DFT results

[DFT-LDA] In2AlTeSe2 in Cm: electron effective mass m* = 0.12 m0
[mBJ] Ca3Sc2O6 in I4/mmm: electron effective mass m* = 2.62 m0
[DFT (PBEsol)] Cr2P2O7 in P21/c (remark: doubtful): electron effective mass m* = 2.43 m0
[r2SCAN meta-GGA] Sc2In2P3F3 in C2, #5, -3% uniaxial deformation along [010]: electron effective mass m* = 0.28 m0
[SOGGA] CdZn5S6 (cadmium zinc sulfide) in R3, #146, +1.5% uniaxial deformation along [11-20]: electron effective mass m* = 0.16 m0
[DFT-LDA] ZrS2 (zirconium sulfide) in P6_3mc, #186, (0001)-plane biaxial strain: -0.5% (remark: doubtful: differences from other cells or methods may come from unequal k-meshes, smearings or other settings): electron effective mass m* = 0.67 m0
[rVV10] C20H16Br2 in P-1, #2, (001)-plane biaxial strain: -0.8% (remark: doubtful): electron effective mass m* = 1.49 m0
[MVS] 2H-YCuO2, (10-10)-plane biaxial strain: +1.2%: electron effective mass m* = 0.74 m0
[rVV10] C5H5FBrN in P2_1/m, #11, at 3 gigapascals: electron effective mass m* = 1.48 m0
[rev-vdW-DF2] SiCl3 in R-3, #148, -2.4% biaxial strain parallel to (0001), zero out-of-plane strain: electron effective mass m* = 1.35 m0
[DFT (PBEsol)] CsAlAsH in P3m1, +2.4% biaxial strain in the (0001) plane, other dimensions held: electron effective mass m* = 0.16 m0
[r2SCAN meta-GGA] Al2SSe2 in I4_1md, #109, at 4 gigapascals: electron effective mass m* = 0.37 m0
[rev-vdW-DF2] Bi3InS6 (bismuth indium sulfide) in R-3m, #166, R-3m configuration, 17% heteroatomic pairs: electron effective mass m* = 0.19 m0
[DFT-LDA] Bi2PbO5 (bismuth lead oxide) in Cmc2_1, #36: electron effective mass m* = 0.52 m0
[PBEsol+D3(BJ)] K3SF in Pm-3m, #221: electron effective mass m* = 0.33 m0
[r2SCAN meta-GGA] CuAuAl2Te4 (copper gold aluminum telluride) in I-4, #82, at 2 gigapascals: electron effective mass m* = 0.12 m0
[DFT (PBEsol)] Sr3SiO in Pnma, +4.5% shear strain between [010] and [001] (remark: doubtful: the gap is so narrow that the bands may be inverted): electron effective mass m* = 0.12 m0
[rev-vdW-DF2] Sn3Br4I2 in P-3m1, #164, +2% biaxial strain parallel to (0001), zero out-of-plane strain: electron effective mass m* = 0.53 m0
[DFT (PBEsol)] Sr3Zn3SeTeS4 in C2, #5: electron effective mass m* = 0.18 m0
[rVV10] BSeS in P-1, #2: electron effective mass m* = 1.74 m0
[DFT (PBEsol)] CaNb2S6 (calcium niobium sulfide) in C2/m, #12: electron effective mass m* = 0.93 m0
[DFT (PBEsol)] Ba2SrO3 (barium strontium oxide) in C2/m, #12, C2-ordered (remark: doubtful): electron effective mass m* = 0.50 m0
[r2SCAN meta-GGA] YScO4 (yttrium scandium oxide) in Cm, #8, (001)-plane biaxial strain: +0.5% (remark: doubtful): electron effective mass m* = 4.34 m0
[r2SCAN+D3(BJ)] SiO2 in P2_1, #4, +4.5% shear, axes [100] and [010]: electron effective mass m* = 0.54 m0; vs lab value: SiO2 (amorphous): electron mass = 0.5 m_e (film, tunnelling effective mass, thermally grown thin oxide, Fowler-Nordheim tunnelling)
[DFT (PBEsol)] Li5NCl2 in Immm: electron effective mass m* = 0.43 m0
[DFT (PBEsol)] pseudowollastonite-type SrSiO3, -1.2% uniaxial deformation along [010]: electron effective mass m* = 0.45 m0
[N12] 8H-ZnS in P63mc, +1.2% biaxial strain in the (11-20) plane: electron effective mass m* = 0.20 m0; vs lab value: unstrained ZnS (phase not stated): electron mass = 0.28 m_e (300 K)
[r2SCAN+D3(BJ)] C4H8N10O8 in P-1, #2, (001)-plane biaxial strain: +1.5% (remark: doubtful): electron effective mass m* = 5.19 m0
[r2SCAN meta-GGA] Hg3HfSe2Br6 in P2_1/c, #14: electron effective mass m* = 0.48 m0
[EV93] YNaSn2S4 (yttrium sodium tin sulfide) in P2/m, #10 (remark: doubtful): electron effective mass m* = 0.47 m0
[rev-vdW-DF2] InGaO3 (indium gallium oxide) in Cmc2_1, #36, (010)-plane biaxial strain: +2%: electron effective mass m* = 0.19 m0
[HSE06+D3] C10H6Te2 in P-1, -2.4% biaxial strain in the (001) plane: electron effective mass m* = 1.60 m0